r2SCAN meta-GGA gives the Mg-Ag-Al compound Mg₃Ag₂Al (space group P4/mmm, No. 123) a bulk elastic modulus of 65 GPa.
HSE06 hybrid DFT predicts that CsRbMoSeS2 (space group C2/m) has a calculated energy gap of 1.28 eV.
r2SCAN meta-GGA gives the Mn-Zn compound Mn₃Zn₅ (space group Cmmm, No. 65) an absorptive part of the interband relative permittivity at 0.5 eV of 63, an absorptive part of the interband relative permittivity at 0.75 eV of 39, an absorptive part of the interband relative permittivity at 1 eV of 36, an absorptive part of the interband relative permittivity at 1.25 eV of 35, an absorptive part of the interband relative permittivity at 1.5 eV of 29 and an absorptive part of the interband relative permittivity at 2 eV of 23.
HSE06 hybrid DFT predicts that the strontium calcium magnesium chloride SrCaMgCl₆ (space group P3̄1c, No. 163) has a calculated smallest direct gap of 6.87 eV and a calculated band gap in the presence of spin-orbit coupling of 6.86 eV.
r2SCAN meta-GGA gives the Mg-Rh-In compound MgRh₂In₂ (space group P4/mbm, No. 127) a closest Rh–In contact distance of 2.67 Å and a closest Mg–Rh contact distance of 2.86 Å.
r2SCAN+U gives the silver iron fluoride Ag₃FeF₈ (space group P1, No. 1) a closest Fe–F contact distance of 1.89 Å and a closest Ag–F contact distance of 2.11 Å.
r2SCAN meta-GGA predicts that Sr₂H₂S (space group P3̄m1, No. 164) has an electron mass m* in the basal (ab) plane of 0.68 m0 and a conduction-band effective mass along c of 0.56 m0.
r2SCAN meta-GGA gives the Ca-Au-Ga-Al compound CaAuGaAl (space group Cmc2₁, No. 36) a magnitude of e²qQ/h at the Ga site of 13.1 MHz, a maximum gallium nuclear quadrupole resonance (NQR) frequency of 6.74 MHz, a Vzz(Al) of 1.49 ×10²¹ V/m², a (Vxx − Vyy)/Vzz at the Al site of 0.45, a magnitude of e²qQ/h at the Al site of 5.30 MHz and a maximum aluminum nuclear quadrupole resonance (NQR) frequency of 1.53 MHz.